Calculated properties

wurtzite GaN co-doped with Zn (12.5% of cation sites) and Hf (12.5% of cation sites), zero stress, single Ga₃₆Zn₆Hf₆N₄₈ SQS, monodomain state by DFT (r2SCAN) (remark: not checked against measurements) => elastic modulus C11 311 GPa, elastic modulus C12 134 GPa, elastic modulus C13 111 GPa, elastic modulus C33 292 GPa, elastic modulus C44 82 GPa
polar Pca2₁ phase of Hf₀.₅Zr₀.₅O₂ with 3.12 cat.% Ba and compensating vacancies on 1.56% of O sites, ε_biax = 0%, (111) film, one Zr₁₆Hf₁₅BaO₆₃ SQS, monodomain, axes: 1 long, 3 along P (P = 0 in fluorite) by DFT (r2SCAN) (remark: not checked against measurements) => elastic modulus C11 350 GPa, elastic modulus C22 366 GPa, elastic modulus C33 370 GPa, elastic modulus C23 119 GPa, elastic modulus C13 102 GPa, elastic modulus C12 129 GPa
wz-GaN with a cation-site Y concentration of 33.3%, (0001) thin film under +1% biaxial strain, one quasirandom Ga₃₂Y₁₆N₄₈ supercell, monodomain state by DFT-PBEsol (remark: not checked against measurements) => elastic modulus C11 221 GPa, elastic modulus C12 118 GPa, elastic modulus C13 109 GPa, elastic modulus C33 193 GPa, elastic modulus C44 65 GPa
wz-Al₀.₆₇Sc₀.₃₃N with a cation-site Lu concentration of 2.08%, zero stress, single Al₃₁Sc₁₆LuN₄₈ SQS, monodomain state by DFT-PBEsol (remark: not checked against measurements) => elastic modulus C11 291 GPa, elastic modulus C12 148 GPa, elastic modulus C13 133 GPa, elastic modulus C33 179 GPa, elastic modulus C44 97 GPa
wz-Al₀.₇₅Sc₀.₂₅N with a cation-site Ga concentration of 8.33%, (0001) thin film under 0% biaxial strain, one quasirandom Al₃₂Sc₁₂Ga₄N₄₈ supercell, monodomain state by r²SCAN+rVV10 (remark: not checked against measurements) => elastic modulus C11 328 GPa, elastic modulus C12 148 GPa, elastic modulus C13 128 GPa, elastic modulus C33 255 GPa, elastic modulus C44 103 GPa
wz-AlN with a cation-site La concentration of 4.17%, zero stress, single Al₄₆La₂N₄₈ SQS, monodomain state by DFT (LDA) (remark: not checked against measurements) => elastic modulus C11 359 GPa, elastic modulus C12 141 GPa, elastic modulus C13 113 GPa, elastic modulus C33 346 GPa, elastic modulus C44 102 GPa
wurtzite GaN co-doped with Zn (6.25% of cation sites) and Mo (2.08% of cation sites), zero stress, single Ga₄₄Zn₃MoN₄₈ SQS, monodomain state by DFT-PBEsol (remark: not checked against measurements) => elastic modulus C11 329 GPa, elastic modulus C12 127 GPa, elastic modulus C13 93 GPa, elastic modulus C33 353 GPa, elastic modulus C44 85 GPa
wz-Al₀.₈₃Sc₀.₁₇N with a cation-site Lu concentration of 4.17%, zero stress, single Al₃₈Sc₈Lu₂N₄₈ SQS, monodomain state by r²SCAN+rVV10 (remark: not checked against measurements) => elastic modulus C11 336 GPa, elastic modulus C12 145 GPa, elastic modulus C13 127 GPa, elastic modulus C33 274 GPa, elastic modulus C44 104 GPa
wz-ZnO alloyed with Se at an anion fraction of 2.08%, no external stress, supercell composition Zn₄₈O₄₇Se, one polar domain by DFT (r2SCAN) (remark: not checked against measurements) => elastic modulus C11 205 GPa, elastic modulus C12 125 GPa, elastic modulus C13 110 GPa, elastic modulus C33 217 GPa, elastic modulus C44 38 GPa
wurtzite AlN with Zn on 8.33% of the cation sites and Si on 8.33% of the cation sites, stress-free, one quasi-random Al40Zn4Si4N48 cell, single domain by DFT (LDA) (remark: not checked against measurements) => elastic modulus C11 386 GPa, elastic modulus C12 143 GPa, elastic modulus C13 113 GPa, elastic modulus C33 370 GPa, elastic modulus C44 110 GPa
polar Pca2₁ phase of Hf₀.₅Zr₀.₅O₂ with 6.25 cat.% Y and compensating vacancies on 1.56% of O sites, ε_biax = -2%, (001) film, one Hf₁₅Zr₁₅Y₂O₆₃ SQS, monodomain, axes: 1 long, 3 along P (P = 0 in fluorite) by r²SCAN+rVV10 (remark: not checked against measurements) => elastic modulus C11 437 GPa, elastic modulus C22 392 GPa, elastic modulus C33 412 GPa, elastic modulus C23 146 GPa, elastic modulus C13 142 GPa, elastic modulus C12 198 GPa
wurtzite Al0.83Sc0.17N with O on 12.5% of the anion sites and compensating vacancies on 4.17% of the cation sites, stress-free, one quasi-random Al38Sc8N42O6 cell, single domain by DFT-PBEsol (remark: not checked against measurements) => elastic modulus C11 299 GPa, elastic modulus C12 130 GPa, elastic modulus C13 119 GPa, elastic modulus C33 224 GPa, elastic modulus C44 94 GPa
polar orthorhombic (Pca21) Hf0.5Zr0.5O2 with In on 12.5% of the cation sites and compensating vacancies on 3.12% of the O sites, stress-free, one quasi-random Hf14Zr14In4O62 cell, single domain, axis 1 the long one and 3 along the polarization as counted from fluorite by hybrid DFT (HSE06) (remark: not checked against measurements) => elastic modulus C11 294 GPa, elastic modulus C22 381 GPa, elastic modulus C33 387 GPa, elastic modulus C23 127 GPa, elastic modulus C13 87 GPa, elastic modulus C12 115 GPa
HfO₂:Ti (Pca2₁, Ti on 6.25% of cation sites), ε_biax = -3%, (001) film, one Hf₃₀Ti₂O₆₄ SQS, monodomain, axes: 1 long, 3 along P (P = 0 in fluorite) by DFT-PBEsol (remark: not checked against measurements) => elastic modulus C11 486 GPa, elastic modulus C22 403 GPa, elastic modulus C33 431 GPa, elastic modulus C23 164 GPa, elastic modulus C13 153 GPa, elastic modulus C12 220 GPa
wz-Al₀.₇₅Sc₀.₂₅N with a cation-site Ga concentration of 16.7%, (0001) thin film under +3% biaxial strain, one quasirandom Al₂₈Sc₁₂Ga₈N₄₈ supercell, monodomain state by r²SCAN+rVV10 (remark: not checked against measurements) => elastic modulus C11 291 GPa, elastic modulus C12 120 GPa, elastic modulus C13 119 GPa, elastic modulus C33 194 GPa, elastic modulus C44 116 GPa
polar Pca2₁ phase of Hf₀.₅Zr₀.₅O₂ with 12.5 cat.% Gd and compensating vacancies on 3.12% of O sites, cell and ions relaxed to zero stress, single Hf₁₄Zr₁₄Gd₄O₆₂ SQS cell, single-domain state, 1 along the long axis, 3 along P measured from the fluorite phase by DFT-PBEsol (remark: not checked against measurements) => elastic modulus C11 315 GPa, elastic modulus C22 362 GPa, elastic modulus C33 365 GPa, elastic modulus C23 129 GPa, elastic modulus C13 114 GPa, elastic modulus C12 140 GPa
wurtzite GaN co-doped with Li (8.33% of cation sites) and P (8.33% of cation sites), zero stress, single Ga₄₀Li₄P₄N₄₈ SQS, monodomain state by DFT-PBEsol (remark: not checked against measurements) => elastic modulus C11 297 GPa, elastic modulus C12 111 GPa, elastic modulus C13 85 GPa, elastic modulus C33 302 GPa, elastic modulus C44 79 GPa
Hf₀.₅Zr₀.₅O₂:Ti (Pca2₁, Ti on 12.5% of cation sites), ε_biax = 0%, (111) film, one Hf₁₄Zr₁₄Ti₄O₆₄ SQS, monodomain, axes: 1 long, 3 along P (P = 0 in fluorite) by r²SCAN+rVV10 (remark: not checked against measurements) => elastic modulus C11 295 GPa, elastic modulus C22 378 GPa, elastic modulus C33 368 GPa, elastic modulus C23 110 GPa, elastic modulus C13 65 GPa, elastic modulus C12 103 GPa
wurtzite AlN with Mg on 12.5% of the cation sites and Hf on 12.5% of the cation sites, with the dopants filling adjacent basal planes in turn, stress-free, Al36Mg6Hf6N48 cell, single domain by DFT (LDA) (remark: not checked against measurements) => elastic modulus C11 331 GPa, elastic modulus C12 126 GPa, elastic modulus C13 118 GPa, elastic modulus C33 309 GPa, elastic modulus C44 77 GPa
polar orthorhombic ZrO₂ (space group Pca2_1) with 3.12% of the cations replaced by Nb and 1.56% of the anions replaced by N, cell and ions relaxed to zero stress, single Zr₃₁NbO₆₃N SQS cell, single-domain state, 1 along the long axis, 3 along P measured from the fluorite phase by DFT-PBEsol (remark: not checked against measurements) => elastic modulus C11 362 GPa, elastic modulus C22 375 GPa, elastic modulus C33 367 GPa, elastic modulus C23 126 GPa, elastic modulus C13 111 GPa, elastic modulus C12 142 GPa
polar Pca2₁ phase of HfO₂ with 12.5 cat.% Sm and compensating vacancies on 3.12% of O sites, cell and ions relaxed to zero stress, single Hf₂₈Sm₄O₆₂ SQS cell, single-domain state, 1 along the long axis, 3 along P measured from the fluorite phase by DFT (LDA) (remark: not checked against measurements) => elastic modulus C11 349 GPa, elastic modulus C22 384 GPa, elastic modulus C33 384 GPa, elastic modulus C23 140 GPa, elastic modulus C13 130 GPa, elastic modulus C12 158 GPa
wz-AlN alloyed with As at an anion fraction of 4.17%, no external stress, supercell composition Al₄₈N₄₆As₂, one polar domain by DFT (LDA) (remark: not checked against measurements) => elastic modulus C11 371 GPa, elastic modulus C12 140 GPa, elastic modulus C13 104 GPa, elastic modulus C33 364 GPa, elastic modulus C44 107 GPa
wurtzite AlN with Mg on 6.25% of the cation sites and Mo on 2.08% of the cation sites, stress-free, one quasi-random Al44Mg3MoN48 cell, single domain by DFT (r2SCAN) (remark: not checked against measurements) => elastic modulus C11 381 GPa, elastic modulus C12 135 GPa, elastic modulus C13 105 GPa, elastic modulus C33 337 GPa, elastic modulus C44 115 GPa
wz-ZnO with a cation-site Ca concentration of 25%, (0001) thin film under -3% biaxial strain, one quasirandom Zn₃₆Ca₁₂O₄₈ supercell, monodomain state by DFT (LDA) (remark: not checked against measurements) => elastic modulus C11 175 GPa, elastic modulus C12 121 GPa, elastic modulus C13 111 GPa, elastic modulus C33 200 GPa, elastic modulus C44 22 GPa